Computed values

Within r2SCAN+rVV10, TiRuS3 (P-1, #2) is found to have an enthalpy of formation of -1.14 eV/atom.
MnNb7Se14 (P-6, #174) was studied in r2SCAN+rVV10, where its enthalpy of formation equals -0.99 eV/atom.
Ba3RhAs3 (P63) was studied in r²SCAN, where its enthalpy of formation equals -0.96 eV/atom.
Within GGA-PBEsol, Cu6PdAl7Se14 (P-4m2) is found to have an enthalpy of formation of -0.57 eV/atom.